DFT results

Task: estimate the DFT (r2SCAN) result for an O vacancy with 2 N in place of 2 O beside it near the interface of amorphous HfO2 on amorphous In2O3 (1.3 Å into the amorphous In2O3 from interface 1) (remark: one site in one model; one charge is only metastable; the glass itself may hold the carrier; the defect moves or rebonds away from this site; an unsure charge correction; the same calculation in HSE06 missed its lab check).
Answer: trap energy ET − EV for the +5/+2 transition, with respect to the a-In2O3 valence band 1.21 eV